Calculated properties

Compound & System & Method & Remark & Result \\
\hline
the transition state of the gas-phase ligand exchange Sn(C2H5)2(CH3)2 + Zn(C2H5)2 → Sn(C2H5)3(CH3) + Zn(C2H5)(CH3) & singlet path & ωB97X-D3(BJ) & - & magnitude of the imaginary frequency 171 cm-1; Sn-Zn distance (additional bond between the two reactants) 2.66 Å; Sn-Zn Mayer bond order (additional bond between the two reactants) 0.23; total Hirshfeld charge on the first reactant's atoms 0.02 e \\
amorphous oxide with a metal composition of In:Ga:Zn = 2:3:1 & Ga atom (bonded to 4 O; 3.65 Å from the defect) at an O vacancy (charge +2; the missing O was bonded to 2 Ga and 1 Zn; nearest metals Zn at 2.2 Å, In at 2.5 Å, Ga at 2.7 Å, Ga at 3.0 Å and Zn at 3.2 Å) & HSE06 on r2SCAN geometries & such values missed their lab check; a learned potential made the glass & quadrupole coupling C_Q of ⁷¹Ga 5.7 MHz \\
amorphous oxide with a metal composition of In:Ga:Zn = 1:4:1 & O atom (bonded to 3 Ga; 2.57 Å from the defect) at an O vacancy holding two H (charge +2; as one H on metal and a hydroxyl; the missing O was bonded to 1 In, 1 Ga and 1 Zn; nearest metals Ga at 2.1 Å, Zn at 2.2 Å, In at 2.7 Å, Ga at 2.8 Å and Zn at 3.1 Å) & DFT (r2SCAN) & not checked against measurements; a learned potential made the glass; without the cell's charged background, about 0.2 eV higher per unit of positive charge; with the core hole its sign may differ & initial-state O 1s binding-energy shift (relative to its element's mean in the defect-free film) 0.23 eV; initial-state O 1s binding-energy shift (relative to the same atom without the defect) 0.27 eV \\
amorphous In-Ga oxide (In:Ga = 1:5) & In atom (bonded to 5 O; 2.65 Å from the defect) at an O vacancy (charge 0; the missing O was bonded to 1 In and 2 Ga; nearest metals Ga at 1.3 Å, Ga at 1.4 Å, In at 2.6 Å, Ga at 3.3 Å and In at 3.7 Å) & DFT (r2SCAN) & not checked against measurements; a learned potential made the glass; with the core hole its sign may differ & initial-state In 1s binding-energy shift (relative to its element's mean in the defect-free film) 0.27 eV; initial-state In 1s binding-energy shift (relative to the same atom without the defect) 0.04 eV \\